Computed values

- RuCo$_2$Si$_2$ (space group I4/mmm, No. 139), +1% biaxial strain in the (001) plane: mBEEF electronic density of states near the Fermi level (within about 0.2 eV) 0.993 states/eV per atom, E$_{strained}$ − E$_{unstrained}$ 1.740 meV atom⁻¹, mean in-plane stress (negative in compression) 2.611 GPa
- SnPb4SeTe4 (space group C2/m): r²SCAN average volume per atom 33.2 Å³/atom